When RhCo4Pt3 in C2/m is calculated with DFT-r2SCAN, the cell length a is 17.60 angstrom, the b lattice parameter is 2.682 angstrom, the lattice parameter c is 4.610 angstrom, the density is 14.58 g/cm3, the mean nearest-neighbour (NN) spacing is 2.526 angstrom and the lattice angle β of the conventional cell is 104.7 deg.